Computed values

[r2SCAN+rVV10] bare AlN(10-10), surface Al atom (bonded to 3 N, and to F of the adsorbate; 0.8 Å below the adsorbate-free surface's top heavy atom; one of 3 alike) beside reacted F2 (split into 2 × F (on Al)), coverage 1.08 per nm² (remark: other products may be lower): d_min(Al–N) = 1.78 Å, largest bond length d(Al–N) = 1.89 Å, aluminum–fluorine bond distance to the adsorbate = 1.80 Å
[GGA-PBEsol] Sn5 on S-deficient monolayer MoS2 (freestanding, one S vacancy per 16 top S sites), lowest total energy among the structures sampled, no cluster-surface reaction (remark: the same calculation in r2SCAN+rVV10 missed its lab check; the program warned about an electronic state): E_b/n relative to isolated gas-phase atoms (positive = bound) = 3.27 eV
[RPBE//rev-vdW-DF2] reaction Rh(cod)(Cp)* → Rh(Cp)* + cod* on Rh(211) precovered with 7.9 O per nm², 1.78 nm² cell, cod: 1,5-cyclooctadiene (remark: the surface itself rearranges; the layer rearranges into a higher form than its reference, and a lower one may exist; an adsorbate's ring lies on the surface, and has nearly left its metal; DFT didn't follow the whole path; the reactant is unbound in this method, so this means little; the top lies below the separated reactants or products): E_TS − E_IS, with the adsorbed reactant as initial state = -1.04 eV
[r2SCAN+rVV10] a free-standing (101) film of 6 cation layers cut from tetragonal (P42/nmc) ZrO2, indexed on a 3.6 × 3.6 × 5.2 Å cell, bare, doped with 2 In for Zr and 1 O vacancy per 45 Å² cell, dopants in the second cation layer (remark: not checked against measurements): average bond-vector change from doping in cation layer 1, counting from the doped side = 0.52 Å, average bond-vector change from doping in cation layer 2, counting from the doped side = 0.33 Å, average bond-vector change from doping in cation layer 3, counting from the doped side = 0.10 Å, average bond-vector change from doping in cation layer 4, counting from the doped side = 0.03 Å, average bond-vector change from doping in cation layer 5, counting from the doped side = 0.02 Å, average bond-vector change from doping in cation layer 6, counting from the doped side = 0.06 Å
[r2SCAN+rVV10] bilayer of α-In2Se3-type In2S3 (fourfold side up) on α-In2Se3-type In2S3 (fourfold side down) in AbBcA AcBbA stacking, out-of-plane pressure of 4 GPa, stacking labeled bottom to top, anions in uppercase (remark: not checked against measurements; a layer's own planes slip at some shifts, so it may keep its form only by symmetry): energy (enthalpy) relative to AbBcA BaCcB stacking = 334.66 meV per unit cell, spacing of the atomic planes bounding the van der Waals gap = 3.286 Å
[optB86b-vdW] PtSSe on ZrS2 with the Se plane at the interface (Se-Pt-S upward), midway between AbC AcB and AbC BaC stacking, stacking notation starts at the bottom, capitals mark anions, common in-plane lattice imposed on the layers (remark: not checked against measurements; sensitive to the choice of valence shells): relative energy ΔE (reference: AbC AcB stacking) = 22.15 meV per unit cell, spacing of the atomic planes bounding the van der Waals gap = 3.116 Å
[transition-state theory with Eckart tunneling on PBE0-D3(BJ)//ωB97X-D3(BJ)] gas-phase formation of GeCl2(NH2)2 and HCl from GeCl3NH2 and NH3 by protonolysis (remark: the same calculation in ωB97M-V missed its lab check on rates): log10(k_∞/cm³ molecule⁻¹ s⁻¹) at 100 °C = -18.2, log10(k_∞/cm³ molecule⁻¹ s⁻¹) at 200 °C = -17.3, log10(k_∞/cm³ molecule⁻¹ s⁻¹) at 300 °C = -16.7, log10(k_∞/cm³ molecule⁻¹ s⁻¹) at 400 °C = -16.3
[optB88-vdW//rev-vdW-DF2] Ru(CO)4 adsorbed on Al-terminated RuAl(100) precovered with 5.6 CH3 per nm², 1.07 nm² cell (remark: the same calculation in rev-vdW-DF2 missed its lab check on clean surfaces; the layer rearranges into a higher form than its reference, and a lower one may exist; it may split as it lands): change in E_ads with respect to the pristine surface (positive = less strongly bound) = 1.39 eV
[DD-PBE0 on HSE06 geometries] ordered Hf0.5Zr0.5O2 (Pc, #7), substitutional F impurity at the O site next to a substitutional W impurity at the Hf site, polar orthorhombic phase, Hf and Zr in alternate (001) planes, charge -1, spin 1, on the O site with 2 Hf and 1 Zr at a mean 2.11 Å, about C1 symmetry, nucleus: O with 1 W at 2.05 Å, 1 Hf at 2.11 Å and 2 Zr at 2.13 to 2.22 Å, 2.05 Å from the atom with the most spin: ¹⁷O hyperfine coupling (A_xx + A_yy + A_zz)/3 = 1.14 MHz, anisotropic ¹⁷O hyperfine coupling constant b (A∥ = a + 2b) = 2.88 MHz, oxygen-17 quadrupole coupling constant (QCC) = -1.66 MHz, atomic spin population (Voronoi partitioning) = 0.063 electrons
[r2SCAN+rVV10] bare (001) surface of monoclinic HfO2, surface O atom (bonded to 3 Hf; 2.7 Å below the adsorbate-free surface's top heavy atom) beside intact adsorbed SiMe3(NMe2), adsorbed at a surface density of 0.95 × 10¹⁴ per cm² (remark: the surface is metastable, as it has a lower form; a bond of the surface opens): d_min(O–Hf) = 2.02 Å, largest bond length d(O–Hf) = 2.24 Å
[PBEsol on HSE06 geometries] sinoite (disilicon dinitride oxide), substitutional C impurity at the N site next to a substitutional C impurity at the N site, charge 0, spin 1, about C1 symmetry, nucleus: O with 2 Si at 1.62 Å, 2.77 Å from the atom with the most spin: ¹⁷O hyperfine coupling (A_xx + A_yy + A_zz)/3 = -12.2 MHz, anisotropic ¹⁷O hyperfine coupling constant b (A∥ = a + 2b) = 1.36 MHz, oxygen-17 quadrupole coupling constant (QCC) = -4.74 MHz, atomic spin population (Voronoi partitioning) = 0.035 electrons
[transition-state theory with Eckart tunneling on PBE0-D3(BJ)//ωB97X-D3(BJ)] gas-phase abstraction Pt(MeCp)(CH3)3 + O → Pt(MeCp)(CH2)(CH3)2 + OH (remark: not checked against measurements): log10(k_∞/cm³ molecule⁻¹ s⁻¹) at 100 °C = -9.9, log10(k_∞/cm³ molecule⁻¹ s⁻¹) at 200 °C = -10.4, log10(k_∞/cm³ molecule⁻¹ s⁻¹) at 300 °C = -10.7, log10(k_∞/cm³ molecule⁻¹ s⁻¹) at 400 °C = -10.9
[GGA-PBEsol] W (tungsten) (Im-3m, #229), foreign Ru atom on the (110) crystal face, unreconstructed vicinal (5 4 -1) surface, steps along [1-11], terrace width 11.6 Å, one Ru per 8.2 Å of step length, Ru substituting for a surface-layer W atom in the middle of the terrace: height relative to the unrelaxed terrace = -0.18 Å, closest Ru-W contact = 2.60 Å
[LAK on r2SCAN geometries] a-In–Ga–Zn–O with cation ratio In:Ga:Zn = 2:1:3, In atom (bonded to 6 O; 3.81 Å from the defect) at interstitial H (charge -1; as H on metal; nearest metals In at 1.8 Å, Zn at 2.4 Å, Zn at 2.5 Å, In at 2.8 Å and Zn at 3.0 Å) (remark: such values missed their lab check, which had only other elements; a learned potential made the glass; usually not the lowest form at this charge): C_Q(¹¹⁵In) = -156 MHz
[r2SCAN+rVV10 on rev-vdW-DF2 geometries] clean cobalt (0001) surface, ordered monolayer of the carboxylic acid C12H22O2 (R-COOH → RCOO* + ½ H2, R = undec-10-enyl), grafting density 4.76 molecules/nm², 1 per simulation cell (remark: this kind of calculation missed its lab check; such changes were mostly too negative): work function difference (coated minus uncoated) = -1.27 eV
[r2SCAN+rVV10] NbOI2-structured monolayer NbOF2, geometry optimization started from a polar phase (remark: not checked against measurements; another form is lower than the polar one): d_min(Nb–O) for Nb with CN = 6 = 1.84 Å, maximum Nb-O distance for Nb with 6 neighbors = 2.00 Å, d_min(Nb–F) for Nb with CN = 6 = 2.07 Å, maximum Nb-F distance for Nb with 6 neighbors = 2.09 Å
[r²SCAN] F_O in a-Ga2O3, in place of an O atom that had three Ga nearest neighbors at 1.85, 1.85 and 1.96 Å (remark: a learned potential made the glass; not checked against measurements; one site in one model): Fermi level, counted upwards from the conduction band minimum, at which the ion takes two electrons and parts into a neutral O vacancy and a distant ion (charge +1) = 0.25 eV
[HSE06-D3(BJ)//r2SCAN+rVV10] α-cristobalite SiO2(101) with 4.9 single silanols per nm², reaction O-Si(NMe2)3* + NH3 → O-Si(NH2)(NMe2)2* + HNMe2 (co-reactant's ligand exchange; following O-H* + Si(NMe2)4 → O-Si(NMe2)3* + HNMe2; the grafted Si is bonded to one O of the surface), 1.63 nm² cell (remark: not checked against measurements): E(pre-reaction complex) − E(surface) − E(gas-phase reactant) = -0.66 eV, E(separated products) − E(separated reactants) = -0.07 eV, energy of reaction ΔE_r at the most favourable site studied (reactants and products both separated) = -0.16 eV, reaction energy from isolated reactants to adsorbed products (before desorption) = -0.63 eV, energy of desorption of the volatile reaction product = 0.56 eV
[HSE06-D3(BJ) on r2SCAN+rVV10 geometries] lone H2 molecule on free-standing 2D 1H-MoTe2 with one Te vacancy in its upper atomic plane, chemisorbed, molecule dissociated (remark: one such state, which may not be the lowest): calculated Γ–Γ electronic gap with 62 membrane atoms per supercell = 1.13 eV
[r2SCAN on HSE06 geometries] wurtzite gallium(III) nitride, substitutional Pd impurity at the Ga site, charge 0, spin 3/2, about C3v symmetry, nucleus: Ga with 4 N at 1.93 to 1.95 Å, 3.2 Å from the atom with the most spin, mean of 3 alike (remark: the sign means little, as η is near 1): ⁶⁹Ga quadrupole coupling constant = 4.55 MHz
[RPBE] CaAg2 (Imma) (remark: not checked against measurements): total Fermi surface area, summed over both spins = 19.5 Å⁻², ⟨v_F⟩ = 8.29 ×10⁵ m/s, DOS at E_F = 0.378 states/(eV atom)
[LC-ωPBE-D3(BJ)/SMD//B3LYP-D4] Si–O bond-breaking step in the wet etching of SiO2 (modeled by the Si(OSiH3)F2-OSiH3 cluster) by CH3COOH(aq), with 3 extra explicit water molecules and 1 M etchant, via an associative route (remark: this method missed its lab check): Gibbs free energy of the intermediate (adduct) relative to the separated reactants at 25 °C = 42.4 kJ/mol
[r²SCAN] Si vacancy with added 4 H near the interface of SiO2 on the polar faces of 4H-SiC, d = 0.7 Å into 4H-SiC, interface 1: SiO2/Si-face 4H-SiC(0001) (remark: one site in one model; not checked against measurements): binding energy (positive if bound) relative to 4 free H atoms (Fermi level at the CBM of 4H-SiC) = 13.67 eV
[HSE06] rutile titania, substitutional Pt impurity at the Ti site, charge -1, spin 1/2, about D2h symmetry, nucleus: Ti with 6 O at 1.88 to 1.99 Å, 3.58 Å from the atom with the most spin, mean of 4 alike (remark: not checked against measurements): C_Q(⁴⁷Ti) = -26.1 MHz, η = 0.47